(1 1 0) ordered W₀.₅Mo₀.₅Si surface (P4mm, #99), 6.7 Å thick film / MS-PBEl (remark: doubtful) / density of states within about 0.2 eV of the Fermi level: 0.545 states/eV per atom
CoNi₅ (P4/mmm, #123) / PBEsol+SOC / density of states within about 0.2 eV of the Fermi level: 1.383 states/eV per atom / largest spin moment on one atom: 1.704 μB / largest orbital moment on one atom, in size: 0.069 μB
(1 1 0) NbMo₃ surface (Fm3̄m, #225), 4.5 Å thick film / r2SCAN / density of states within about 0.2 eV of the Fermi level: 0.998 states/eV per atom
(0 0 1) Ni₈InSn₂ surface (Immm, #71), 16.4 Å thick film / LDA / density of states within about 0.2 eV of the Fermi level: 0.959 states/eV per atom